M05-2X gives orthorhombic As2CdIn2P2Sn (Fmm2, No. 42) a computed band gap of 2.84 eV.